DFT results

Calculations on the (001) surface of RhPt2 (I41/amd) (11.6 Å film) with WC yield a density of states within about 0.2 eV of the Fermi level of 1.969 states/eV per atom. Calculations on a nanosheet of TaSiTe (P4/nmm, #129) (2 ML) with r2SCAN+rVV10 yield a density of states within about 0.2 eV of the Fermi level of 0.394 states/eV per atom.